Compound; Symmetry; System; Functional; Remark; Result; experiment
Cd3Mn2ZnO6; Cm; -; DFT-PBE; -; "maximum atom-resolved spin moment 4.259 μB; energy of mixing ΔE_mix (reference states: CdZnO2 and CdMnO2, both in space group Cm) -3.151 meV atom⁻¹"; -
trigonal ordered Cd0.5Zn0.5Se0.5Te0.5; P3m1, trigonal; gallium replacing zinc (next to 1 Se and 3 Te), 1 in every 8 substituted; DFT-PBE; -; "a-axis length 4.380 Å; unit-cell edge length c 14.41 Å; average of the 4 shortest interatomic distances from the doping site 2.679 Å; volume change per atom 1.435 %"; -
cubic zirconium oxide sulfide (ZrOS); P213, cubic; -; DFT-r2SCAN; -; "longitudinal acoustic velocity (polycrystalline average) 6.685 km/s; isotropic aggregate VS 3.440 km/s; ΘD (elastic) 458.8 K"; -
monoclinic CdMnSe2; C2/m, monoclinic; neutral cadmium antisite on the manganese site, 32-atom simulation cell, with respect to the elemental phases; PET-OMat-S (machine-learned potential); -; formation energy E_f 0.01 eV; -
Ti2N2O; Cc; -; DFT (LDA); -; calculated minimum vertical band gap 1.321 eV; -
(010) orthorhombic In3PAs2 surface; Imm2, orthorhombic; 19.0 Å thick layer; DFT-r2SCAN; -; VBM depth below vacuum 5.15 eV; -
orthorhombic TaPtSi2; Pmn21, orthorhombic; -; DFT-PBEsol; -; V/N 15.6 Å^3/atom; -
hexagonal LaH3O3; P63/m, hexagonal; -; DFT (LDA); -; "a-axis length 6.380 Å; unit-cell edge length c 3.747 Å; mass density 4.776 g/cc; nearest-neighbor distance averaged over all atoms 1.197 Å; mean La–neighbor distance (9 nearest neighbors) 2.522 Å"; a = 6.523, c = 3.855 Å (hexagonal), density = 4.45 g/cm³ (hexagonal)
hexagonal MoSeTe; P-6m2, hexagonal; chromium replacing molybdenum (next to 6 Se), 1 in every 8 substituted; rev-vdW-DF2; doubtful; "calculated maximum gap around the Fermi energy 0.274 eV; calculated E_LUMO − E_HOMO 0.274 eV"; -
2H-tungsten(IV) telluride; -; nanosheet, number of layers: 2; SCAN; doubtful; average electron effective mass 0.44 m_0; -
monoclinic RhCu2Ag; P2/m, monoclinic; -; revTPSS; doubtful: it includes the strain energy of another functional's geometry; formation enthalpy 0.17 eV per atom; -
(100) tetragonal TaSiAs surface; P4/nmm, tetragonal; 5.2 Å thick layer; rVV10; -; electron work function 4.79 eV; -
rhombohedral diantimony triselenide; -; nanosheet, number of layers: 2; SevenNet-l3i5+D3(BJ) (machine-learned potential); -; energy of cleavage 0.45 J m-2; -
BiAgSeTe; R3m; neutral Te-on-Ag antisite, 28-atom cell; DFT-PBE; -; "average outward breathing displacement of the defect's nearest neighbours 0.151 Å; maximum atomic displacement in the host lattice 0.245 Å"; -
(100) monoclinic Ti2BC surface; P21/m, monoclinic; 13.1 Å thick layer; DFT-r2SCAN; -; electron work function 3.12 eV; -
monoclinic ordered Sc0.625Al0.375N; C2/m, monoclinic; neutral aluminum vacancy (site 2 of 2), periodic cell with 32 atoms; DFT-r2SCAN; doubtful: the moment doesn't fit the electron count, so bands are partly filled on this k-mesh; "calculated maximum gap around the Fermi energy 0.952 eV; calculated E_LUMO − E_HOMO 0.000 eV"; -
Cd4TeSe2S; P-42m; -; SevenNet-l3i5 (machine-learned potential); -; "VRH shear modulus G 13.58 GPa; polycrystalline Young's modulus (Hill) 36.94 GPa; frequency of the highest optical mode at Γ in the computed cell 232.8 cm⁻¹; energy of mixing ΔE_mix (reference states: Cd4Se3S and Cd4Te3S, both in space group P-43m) 5.826 meV atom⁻¹; Poisson's ratio (Hill) 0.360; longitudinal acoustic velocity (polycrystalline average) 3.443 km/s"; -
Sc3AlN4; P-43m; -; DFT (LDA); -; average electron effective mass 0.47 m_0; -
monoclinic Hf2ZrSe6; C2/m, monoclinic; nanosheet, number of layers: 2; PBE+D3(BJ); -; "nearest-neighbor distance averaged over all atoms 2.668 Å; geometric thickness (center to center of the outermost atoms) 9.258 Å; average interlayer spacing 6.081 Å"; -
magnesium monoxide (MgO); -; (0001)-oriented film, roughly 11 Å in thickness, outermost Mg sites occupied by Ni; DFT (LDA); -; "near-Fermi-level density of states (DOS, window half-width ≈ 0.2 eV) 0.639 states/eV per atom; spin polarization P close to the Fermi level -70.91 %; maximum atom-resolved spin moment 1.419 μB"; -
orthorhombic ordered HfSi0.5Ge0.5O4; Cmmm, orthorhombic; -; DFT-PBE; -; average electron effective mass 0.39 m_0; -
trigonal ordered Ge0.5SiSn0.5C; P3m1, trigonal; gallium replacing germanium, 1 in every 4 substituted; DFT-PBEsol; -; near-Fermi-level density of states (DOS, window half-width ≈ 0.4 eV) 0.130 states/eV per atom; -
monoclinic ordered In0.2Ga0.4Al0.4As; Cm, monoclinic; -; WC; doubtful: it includes the strain energy of another functional's geometry; formation enthalpy -0.36 eV per atom; -
chalcopyrite cadmium germanium diarsenide; -; -; DFT-r2SCAN; -; "a-axis length 5.984 Å; unit-cell edge length c 11.31 Å; mass density 5.494 g/cc; nearest-neighbor distance averaged over all atoms 2.498 Å; mean Cd–neighbor distance (4 nearest neighbors) 2.649 Å"; a = 5.942 Å (chalcopyrite, X-ray diffraction), density = 5.6 g/cm³ (chalcopyrite, 298 K, crystalline)